Calculated properties

When Hf-Zr-O-N glass (cation ratio Hf:Zr = 53:47, N/(N+O) = 0.25) is calculated with r2SCAN+rVV10 (remark: a learned potential made the glass; this method failed its lab check; its conductivities tend to be low), the harmonic (Allen-Feldman) thermal conductivity at 100 K is 0.426 W/(m·K), the harmonic (Allen-Feldman) thermal conductivity at 150 K is 0.594 W/(m·K), the harmonic (Allen-Feldman) thermal conductivity at 200 K is 0.719 W/(m·K), the harmonic (Allen-Feldman) thermal conductivity at 250 K is 0.810 W/(m·K), the harmonic (Allen-Feldman) thermal conductivity at 400 K is 0.954 W/(m·K) and the harmonic (Allen-Feldman) thermal conductivity at 500 K is 0.998 W/(m·K).

When Ge–Si–Te glass (18 at.% Ge, 12 at.% Si and 70 at.% Te) is calculated with r2SCAN+rVV10 (remark: a learned potential made the glass; this method failed its lab check; its conductivities tend to be low), the harmonic (Allen-Feldman) thermal conductivity at 600 K is 0.122 W/(m·K).

When SbTe glass (atomic ratio Sb:Te = 10:90) is calculated with r2SCAN+rVV10 (remark: a learned potential made the glass; this method failed its lab check; its conductivities tend to be low), the harmonic (Allen-Feldman) thermal conductivity at 600 K is 0.151 W/(m·K).

When ZrTaTiOx glass (Zr:Ta:Ti = 58:36:6) is calculated with r2SCAN+rVV10 (remark: a learned potential made the glass; this method failed its lab check; its conductivities tend to be low), the harmonic (Allen-Feldman) thermal conductivity at 100 K is 0.422 W/(m·K), the harmonic (Allen-Feldman) thermal conductivity at 150 K is 0.596 W/(m·K), the harmonic (Allen-Feldman) thermal conductivity at 200 K is 0.724 W/(m·K), the harmonic (Allen-Feldman) thermal conductivity at 250 K is 0.816 W/(m·K), the harmonic (Allen-Feldman) thermal conductivity at 400 K is 0.968 W/(m·K) and the harmonic (Allen-Feldman) thermal conductivity at 500 K is 1.02 W/(m·K).

We ran r2SCAN+rVV10 on amorphous In64Sn36 oxide (remark: a learned potential made the glass; this method failed its lab check; its conductivities tend to be low) and found that its harmonic (Allen-Feldman) thermal conductivity at 600 K is 0.897 W/(m·K).

When ZnMgInGaOx glass (Zn:Mg:In:Ga = 31:30:29:10) is calculated with r2SCAN+rVV10 (remark: a learned potential made the glass; this method failed its lab check; its conductivities tend to be low), the harmonic (Allen-Feldman) thermal conductivity at 100 K is 0.449 W/(m·K), the harmonic (Allen-Feldman) thermal conductivity at 150 K is 0.604 W/(m·K), the harmonic (Allen-Feldman) thermal conductivity at 200 K is 0.713 W/(m·K), the harmonic (Allen-Feldman) thermal conductivity at 250 K is 0.787 W/(m·K), the harmonic (Allen-Feldman) thermal conductivity at 400 K is 0.899 W/(m·K) and the harmonic (Allen-Feldman) thermal conductivity at 500 K is 0.931 W/(m·K).

We ran r2SCAN+rVV10 on ZrSiYOx glass (Zr:Si:Y = 63:29:8) (remark: a learned potential made the glass; this method failed its lab check; its conductivities tend to be low) and found that its harmonic (Allen-Feldman) thermal conductivity at 600 K is 1.01 W/(m·K).

We ran r2SCAN+rVV10 on AlHfOx glass (Al:Hf = 60:40) (remark: a learned potential made the glass; this method failed its lab check; its conductivities tend to be low) and found that its harmonic (Allen-Feldman) thermal conductivity at 600 K is 1.20 W/(m·K).

When ZnHfSnOx glass (Zn:Hf:Sn = 74:15:11) is calculated with r2SCAN+rVV10 (remark: a learned potential made the glass; this method failed its lab check; its conductivities tend to be low), the harmonic (Allen-Feldman) thermal conductivity at 100 K is 0.459 W/(m·K), the harmonic (Allen-Feldman) thermal conductivity at 150 K is 0.598 W/(m·K), the harmonic (Allen-Feldman) thermal conductivity at 200 K is 0.694 W/(m·K), the harmonic (Allen-Feldman) thermal conductivity at 250 K is 0.761 W/(m·K), the harmonic (Allen-Feldman) thermal conductivity at 400 K is 0.861 W/(m·K) and the harmonic (Allen-Feldman) thermal conductivity at 500 K is 0.891 W/(m·K).

We ran r2SCAN+rVV10 on As–Te–Se glass (28 at.% As, 65 at.% Te and 7 at.% Se) (remark: a learned potential made the glass; this method failed its lab check; its conductivities tend to be low) and found that its harmonic (Allen-Feldman) thermal conductivity at 600 K is 0.131 W/(m·K).

We ran r2SCAN+rVV10 on SiN glass (atomic ratio Si:N = 81:19, mass density 2.513 g cm⁻³) (remark: a learned potential made the glass; this method failed its lab check; its conductivities tend to be low) and found that its harmonic (Allen-Feldman) thermal conductivity at 100 K is 0.442 W/(m·K), its harmonic (Allen-Feldman) thermal conductivity at 150 K is 0.604 W/(m·K), its harmonic (Allen-Feldman) thermal conductivity at 200 K is 0.701 W/(m·K), its harmonic (Allen-Feldman) thermal conductivity at 250 K is 0.760 W/(m·K), its harmonic (Allen-Feldman) thermal conductivity at 400 K is 0.839 W/(m·K) and its harmonic (Allen-Feldman) thermal conductivity at 500 K is 0.861 W/(m·K).

We ran r2SCAN+rVV10 on HfSrOx glass (Hf:Sr = 53:47) (remark: a learned potential made the glass; this method failed its lab check; its conductivities tend to be low) and found that its harmonic (Allen-Feldman) thermal conductivity at 600 K is 0.743 W/(m·K).

When amorphous Ge25Si22Se53 is calculated with r2SCAN+rVV10 (remark: a learned potential made the glass; this method failed its lab check; its conductivities tend to be low), the harmonic (Allen-Feldman) thermal conductivity at 600 K is 0.189 W/(m·K).

We ran r2SCAN+rVV10 on amorphous As22Te78 (remark: a learned potential made the glass; this method failed its lab check; its conductivities tend to be low) and found that its harmonic (Allen-Feldman) thermal conductivity at 600 K is 0.131 W/(m·K).

We ran r2SCAN+rVV10 on TiTaBaOx glass (Ti:Ta:Ba = 74:19:7) (remark: a learned potential made the glass; this method failed its lab check; its conductivities tend to be low) and found that its harmonic (Allen-Feldman) thermal conductivity at 100 K is 0.431 W/(m·K), its harmonic (Allen-Feldman) thermal conductivity at 150 K is 0.625 W/(m·K), its harmonic (Allen-Feldman) thermal conductivity at 200 K is 0.769 W/(m·K), its harmonic (Allen-Feldman) thermal conductivity at 250 K is 0.873 W/(m·K), its harmonic (Allen-Feldman) thermal conductivity at 400 K is 1.04 W/(m·K) and its harmonic (Allen-Feldman) thermal conductivity at 500 K is 1.10 W/(m·K).

When Ge–Te–Se glass (50 at.% Ge, 23 at.% Te and 27 at.% Se) is calculated with r2SCAN+rVV10 (remark: a learned potential made the glass; this method failed its lab check; its conductivities tend to be low), the harmonic (Allen-Feldman) thermal conductivity at 600 K is 0.197 W/(m·K).

When amorphous Si73Ge27 oxide is calculated with r2SCAN+rVV10 (remark: a learned potential made the glass; the cells have voids; this method failed its lab check; its conductivities tend to be low), the harmonic (Allen-Feldman) thermal conductivity at 600 K is 0.909 W/(m·K).

When TaWGeTiOx glass (Ta:W:Ge:Ti = 48:26:17:9) is calculated with r2SCAN+rVV10 (remark: a learned potential made the glass; the cells have voids; this method failed its lab check; its conductivities tend to be low), the harmonic (Allen-Feldman) thermal conductivity at 600 K is 0.640 W/(m·K).

We ran r2SCAN+rVV10 on SiTeS glass (atomic ratio Si:Te:S = 10:50:40) (remark: a learned potential made the glass; this method failed its lab check; its conductivities tend to be low) and found that its harmonic (Allen-Feldman) thermal conductivity at 100 K is 0.129 W/(m·K), its harmonic (Allen-Feldman) thermal conductivity at 150 K is 0.136 W/(m·K), its harmonic (Allen-Feldman) thermal conductivity at 200 K is 0.140 W/(m·K), its harmonic (Allen-Feldman) thermal conductivity at 250 K is 0.141 W/(m·K), its harmonic (Allen-Feldman) thermal conductivity at 400 K is 0.144 W/(m·K) and its harmonic (Allen-Feldman) thermal conductivity at 500 K is 0.145 W/(m·K).

When SiBN glass (atomic ratio Si:B:N = 11:80:9, mass density 1.850 g cm⁻³) is calculated with r2SCAN+rVV10 (remark: a learned potential made the glass; this method failed its lab check; its conductivities tend to be low), the harmonic (Allen-Feldman) thermal conductivity at 600 K is 1.19 W/(m·K).

We ran r2SCAN+rVV10 on amorphous Zr70La30 oxide (remark: a learned potential made the glass; this method failed its lab check; its conductivities tend to be low) and found that its harmonic (Allen-Feldman) thermal conductivity at 600 K is 1.01 W/(m·K).

When SiGaOx glass (Si:Ga = 76:24) is calculated with r2SCAN+rVV10 (remark: a learned potential made the glass; this method failed its lab check; its conductivities tend to be low), the harmonic (Allen-Feldman) thermal conductivity at 100 K is 0.409 W/(m·K), the harmonic (Allen-Feldman) thermal conductivity at 150 K is 0.546 W/(m·K), the harmonic (Allen-Feldman) thermal conductivity at 200 K is 0.640 W/(m·K), the harmonic (Allen-Feldman) thermal conductivity at 250 K is 0.707 W/(m·K), the harmonic (Allen-Feldman) thermal conductivity at 400 K is 0.829 W/(m·K) and the harmonic (Allen-Feldman) thermal conductivity at 500 K is 0.874 W/(m·K).

When amorphous Si87Al13 oxynitride with 76% N is calculated with r2SCAN+rVV10 (remark: a learned potential made the glass; this method failed its lab check; its conductivities tend to be low), the harmonic (Allen-Feldman) thermal conductivity at 600 K is 1.72 W/(m·K).

When amorphous Hf40Ba34La26 oxide is calculated with r2SCAN+rVV10 (remark: a learned potential made the glass; this method failed its lab check; its conductivities tend to be low), the harmonic (Allen-Feldman) thermal conductivity at 100 K is 0.356 W/(m·K), the harmonic (Allen-Feldman) thermal conductivity at 150 K is 0.457 W/(m·K), the harmonic (Allen-Feldman) thermal conductivity at 200 K is 0.526 W/(m·K), the harmonic (Allen-Feldman) thermal conductivity at 250 K is 0.573 W/(m·K), the harmonic (Allen-Feldman) thermal conductivity at 400 K is 0.643 W/(m·K) and the harmonic (Allen-Feldman) thermal conductivity at 500 K is 0.664 W/(m·K).

We ran r2SCAN+rVV10 on SnZnHfOx glass (Sn:Zn:Hf = 61:20:19) (remark: a learned potential made the glass; this method failed its lab check; its conductivities tend to be low) and found that its harmonic (Allen-Feldman) thermal conductivity at 100 K is 0.430 W/(m·K), its harmonic (Allen-Feldman) thermal conductivity at 150 K is 0.581 W/(m·K), its harmonic (Allen-Feldman) thermal conductivity at 200 K is 0.689 W/(m·K), its harmonic (Allen-Feldman) thermal conductivity at 250 K is 0.766 W/(m·K), its harmonic (Allen-Feldman) thermal conductivity at 400 K is 0.889 W/(m·K) and its harmonic (Allen-Feldman) thermal conductivity at 500 K is 0.926 W/(m·K).

When Ge–Si–Te–Se glass (44 at.% Ge, 23 at.% Si, 20 at.% Te and 13 at.% Se) is calculated with r2SCAN+rVV10 (remark: a learned potential made the glass; this method failed its lab check; its conductivities tend to be low), the harmonic (Allen-Feldman) thermal conductivity at 100 K is 0.185 W/(m·K), the harmonic (Allen-Feldman) thermal conductivity at 150 K is 0.200 W/(m·K), the harmonic (Allen-Feldman) thermal conductivity at 200 K is 0.206 W/(m·K), the harmonic (Allen-Feldman) thermal conductivity at 250 K is 0.210 W/(m·K), the harmonic (Allen-Feldman) thermal conductivity at 400 K is 0.214 W/(m·K) and the harmonic (Allen-Feldman) thermal conductivity at 500 K is 0.215 W/(m·K).

When Si₀.₆₇₆N₀.₃₂₄:H glass (29 at.% H, mass density 2.464 g cm⁻³) is calculated with r2SCAN+rVV10 (remark: a learned potential made the glass; this method failed its lab check; its conductivities tend to be low), the harmonic (Allen-Feldman) thermal conductivity at 600 K is 0.897 W/(m·K).

When hafnium titanium oxide glass (Ti/(Hf+Ti) = 0.38) is calculated with r2SCAN+rVV10 (remark: a learned potential made the glass; this method failed its lab check; its conductivities tend to be low), the harmonic (Allen-Feldman) thermal conductivity at 100 K is 0.387 W/(m·K), the harmonic (Allen-Feldman) thermal conductivity at 150 K is 0.556 W/(m·K), the harmonic (Allen-Feldman) thermal conductivity at 200 K is 0.688 W/(m·K), the harmonic (Allen-Feldman) thermal conductivity at 250 K is 0.786 W/(m·K), the harmonic (Allen-Feldman) thermal conductivity at 400 K is 0.950 W/(m·K) and the harmonic (Allen-Feldman) thermal conductivity at 500 K is 1.00 W/(m·K).

We ran r2SCAN+rVV10 on SiLaCaOx glass (Si:La:Ca = 58:30:12) (remark: a learned potential made the glass; this method failed its lab check; its conductivities tend to be low) and found that its harmonic (Allen-Feldman) thermal conductivity at 100 K is 0.363 W/(m·K), its harmonic (Allen-Feldman) thermal conductivity at 150 K is 0.478 W/(m·K), its harmonic (Allen-Feldman) thermal conductivity at 200 K is 0.554 W/(m·K), its harmonic (Allen-Feldman) thermal conductivity at 250 K is 0.608 W/(m·K), its harmonic (Allen-Feldman) thermal conductivity at 400 K is 0.703 W/(m·K) and its harmonic (Allen-Feldman) thermal conductivity at 500 K is 0.738 W/(m·K).

We ran r2SCAN+rVV10 on Ge–As–Te–Se glass (41 at.% Ge, 21 at.% As, 22 at.% Te and 16 at.% Se) (remark: a learned potential made the glass; this method failed its lab check; its conductivities tend to be low) and found that its harmonic (Allen-Feldman) thermal conductivity at 100 K is 0.159 W/(m·K), its harmonic (Allen-Feldman) thermal conductivity at 150 K is 0.168 W/(m·K), its harmonic (Allen-Feldman) thermal conductivity at 200 K is 0.172 W/(m·K), its harmonic (Allen-Feldman) thermal conductivity at 250 K is 0.174 W/(m·K), its harmonic (Allen-Feldman) thermal conductivity at 400 K is 0.176 W/(m·K) and its harmonic (Allen-Feldman) thermal conductivity at 500 K is 0.177 W/(m·K).

When zirconium titanium oxide glass (Ti/(Zr+Ti) = 0.47) is calculated with r2SCAN+rVV10 (remark: a learned potential made the glass; this method failed its lab check; its conductivities tend to be low), the harmonic (Allen-Feldman) thermal conductivity at 600 K is 1.24 W/(m·K).

We ran r2SCAN+rVV10 on amorphous Si37Te40Se23 (remark: a learned potential made the glass; this method failed its lab check; its conductivities tend to be low) and found that its harmonic (Allen-Feldman) thermal conductivity at 600 K is 0.137 W/(m·K).